DFT results

| compound | system | functional | remark | log10 of the first-order rate constant for reaction of the adsorbed species, in s⁻¹, at 250 °C |
|---|---|---|---|---|
| amorphous SiO$_{2}$ surface bearing 4.1 OH groups per nm² | reaction O-[C4H12NSi]* + HfCp2Cl2 → O-Hf(C5H5)2Cl* + [C4H12NSi]Cl (HfCp2Cl2 = dichlorobis(cyclopentadienyl)hafnium) at a full inhibitor layer of bis(dimethylamino)dimethylsilane (bound by SiMe2(NMe2)2 + H* → SiC4H12N* + C2H7N; 2.1 per nm²), 1.45 nm² supercell, gas pressure 10 Pa | transition-state theory on rev-vdW-DF2//r2SCAN+rVV10 | not checked against measurements; a higher saddle may lie on the way; one patch of a glass that a learned potential made; the slab has a lower form; with estimated vibrations | -19.2 |